Calculations on tetragonal Zn₂CaSrCl₈ in #82 with DFT (PBEsol) yield a median of the energy distribution of optical transitions of 8.835 eV.